First-principles data

(2×1)-reconstructed Ge(100) carrying one H on every dimer atom and 2.3 adsorbed HCl/nm², A = 1.28 nm² per surface cell / r2SCAN+rVV10 (remark: a rebuilt layer, which a real surface needn't reach; from a provisional projection) / initial-state average ICOHP of the back bonds to Ge left unbroken, for surface Ge that gains 1 added Cl neighbours -5.16 eV / ⟨ICOHP⟩ of intact Ge–Ge backbonds, after modification, surface Ge with 1 added Cl -5.28 eV